Simulation summary

Formula, Symmetry, System, Theory, Remark, Result, observed
triclinic Al₄Ni₃, P1̄, "neutral vacancy on the Ni sublattice (8-fold site), supercell size: 35 atoms, chemical potential limit: Al-rich", r2SCAN, doubtful: it includes the strain energy of another functional's geometry, defect formation enthalpy ΔHf 0.64 eV, -
(110) tetragonal NiPtSi₂ surface, P4mm, film 6.9 angstroms in thickness, LDA, -, mean NN distance 2.338 Å; film thickness (nucleus to nucleus) 4.722 Å; minimum distance between any two atoms 2.285 Å, -
rutile titanium(IV) oxide, P4₂/mnm, -, HSE06, -, calculated minimum vertical band gap 3.462 eV, smallest direct gap 3.2 eV (rutile)
tetragonal ordered W₀.₅Mo₀.₅O₃, P4mm, "neutral vacancy on the O sublattice (next to 1 Mo), calculated in a cell of 32 atoms", PBE, doubtful, net μ_spin per cell 0.444 Bohr magnetons; maximum spin magnetic moment on a single atom 0.149 Bohr magnetons, -
zinc-blende CdS, F-43m, "(110) surface, 16.5 Å film", PET-OMat-S (machine-learned potential), -, γ_surf 0.35 J m-2, -
(101̄0) 2H-carborundum surface, P6₃mc, "film thickness: 5.4 Å, termination: H", PBE, -, surface formation energy with respect to the bulk and H₂ molecules -0.059 J m-2, -
delta-Al₃Ni₂, -, -, PBEsol, -, cell length a 4.003 Å; lattice parameter c 4.861 Å; ρ 4.882 g/cc; mean NN distance 2.419 Å; minimum distance between any two atoms 2.417 Å, "a = 4.04, c = 4.9 Å (D5_13 type), density 4.9 g/cm³"
Ga2AlBi3, I-4m2, -, PBEsol, -, compression modulus 43 GPa, -
NbMn, R-3m, "(10-10) surface, 5.2 Å film", PBE, doubtful, D(E) averaged from about 0.2 eV below to about 0.2 eV above EF 1.249 states/eV per atom, -
NbS2, P63/mmc, "sheet, 4 layers", PBE+D3(BJ), -, E_vac − EF 6.10 eV, -
tetragonal Al₂CuRu, P4/mmm, "Si-for-Al substitution, sublattice concentration 1/16", r2SCAN, -, D(E) averaged from about 0.4 eV below to about 0.4 eV above EF 0.366 states/eV per atom, -
cubic ordered Al₀.₇₅Ga₀.₂₅N, Pm3̄m, "neutral interstitial H atom, 32-atom supercell, referenced to the pure elements", optB88-vdW, doubtful: it includes the strain energy of another functional's geometry, defect formation enthalpy ΔHf 4.31 eV, -
TiNbCu4, Amm2, "(110) surface, 5.7 Å film", WC, -, D(E) averaged from about 0.2 eV below to about 0.2 eV above EF 0.727 states/eV per atom, -
rhombohedral GaInO₃, R3c, "neutral In-on-Ga antisite defect, 40-atom supercell, referenced to the pure elements", PBE+D3(BJ), doubtful: it includes the strain energy of another functional's geometry, defect formation enthalpy ΔHf 0.63 eV, -
trigonal HfMoN₃Zr, P3m1, "neutral vacancy on the N sublattice (site 1 of 6), calculated in a cell of 48 atoms", optB88-vdW, -, D(E) averaged from about 0.4 eV below to about 0.4 eV above EF 0.425 states/eV per atom, -
Ti2NbCN2, Imm2, "(010) surface, 4.3 Å film", PBEsol, -, γ_surf 1.69 J m-2, -